DFT results

When Si impurity in the Σ27 (115)/[1-10] symmetrical tilt grain boundary of fcc Cu (Cu substitutional site, 0.3 Å off the boundary plane, 1 solute/1.00 nm²) is calculated with r²SCAN (remark: this method missed its lab check), the impurity segregation energy with respect to the substitutional position in bulk Cu (negative = attractive) is -0.06 eV.